Calculated properties

Cs2PF8 in C2/m by hybrid DFT (HSE06) => theoretical least direct gap 4.39 eV
YCrPaO6 in P312 by DFT (r2SCAN) => sizes of spin moments (with spin-orbit coupling, Cr) 1.69 μB
ordered In0.125Ga0.875N in Cm by r2SCAN + spin-orbit coupling => r2SCAN gap with the coupling 1.87 eV
PdIrSbO6 in P-31c by DFT (r2SCAN) => theoretical band gap 0.00 eV